Simulation summary

| Compound | Case | Functional | Remark | Result |
|---|---|---|---|---|
| aqueous oxidation of the Ge-Ge bond of Ge(GeH3)(SiH3)(OH)-GeH3 (a cluster model of SiGe) by HO2⁻ | one-step oxidation, [etchant] = 1 M, 3 extra explicit H2O | PBE0-D3(BJ)/SMD//B3LYP-D4 | this method missed its lab check | relative Gibbs energy of the pre-reactive complex (25 °C, separated reactants as zero) 8.2 kJ/mol; Gibbs energy of the transition state relative to the separated reactants (2 Ge-O bonds form, Ge-Ge breaks, O-O breaks and H transfer, 25 °C) 71.0 kJ/mol; Gibbs free energy of the product complex relative to the separated reactants at 25 °C -334.4 kJ/mol |
| Pb-doped SiGe (F-43m, 6.25% of Ge sites substituted, 1.5×10²¹ cm⁻³) | periodically doped ordered alloy, neutral dopants in the -43m-symmetric configuration, cell held at the pristine r2SCAN size and shape | r²SCAN | not checked against measurements | mean bond distance between the lead atom and its first neighbours 2.575 angstrom; off-centre displacement of lead 0.00 angstrom; mean radius R_1 of the replaced atom's first coordination shell in the dopant-free host 2.402 angstrom |
| C2H4 adsorbate on a clean TiO2(101) substrate (anatase phase) | molecularly adsorbed at 0.86 per nm² | r2SCAN+rVV10 | - | E_def(surface) 0.08 eV; adsorbate contribution to the deformation energy 0.00 eV; interaction energy of adsorbate and substrate frozen in their adsorbed geometries -0.66 eV; adsorption energy contribution from nonlocal vdW correlation -0.20 eV; change in zero-point energy upon adsorption 0.07 eV; highest harmonic wavenumber of the adsorbate 3229 1/cm |
| non-crystalline Si3N4 with 4.3 surface NH2 and 4.3 surface NH per square nanometer | RuO4 adsorbed on a full inhibitor layer of 1,2,4-triazole (bound by triazole + NH2* → C2H2N3* + NH3; 3.4 per nm²), less one molecule per cell,, cell footprint 1.16 nm² | r2SCAN+rVV10 | not checked against measurements; one patch of a glass that a learned potential made; the slab has a lower form | adsorption energy for molecular (undissociated) adsorption, negative if favourable -0.63 eV |